Computed values

Compound & Symmetry & System & Theory & Remark & Magnetization M [μ_B/atom] & measured \\
\hline
TaCo2Ni & I-4m2 & +1.5% shear strain between [100] and [001] & HSE & - & 0.63 & - \\
Fe2Co3Ga & P-3m1 & - & TM & - & 1.64 & - \\
MnNiTe & R3m & - & HSE & - & 0.00 & - \\
Ti2Si2O7 & C2/m & on the lattice of Sc2Si2O7 & r²SCAN & - & 0.18 & - \\
Fe3Ge & Pm-3m & +3% biaxial strain in the (001) plane, other dimensions held & TM & - & 1.73 & unstrained Fe3Ge (cubic L1_2 (ε1), Pm-3m): saturation moment per atom = 1.65 μB (0 K) \\
Ag2Cr2SnS6 & C2 & - & r²SCAN & - & 0.55 & - \\
Cr3Rh13 & Amm2 & - & GGA-PBEsol & - & 0.16 & - \\
Mo3VSe8 & P-6m2 & - & r²SCAN+D3(BJ) & - & 0.08 & - \\
TiCr2S6 & C2/m & +1.5% uniaxial strain along [010] & rVV10 & - & 0.48 & - \\
CsTiI3 & P63/mmc & - & DFT-LDA & - & 0.27 & - \\
Co3PdMn2 & Amm2 & - & GGA-PBEsol & doubtful & 0.06 & - \\
MnCr2Co3 & C2/m & on the lattice of MnPt2Co3 & GGA-PBEsol & doubtful & 0.11 & - \\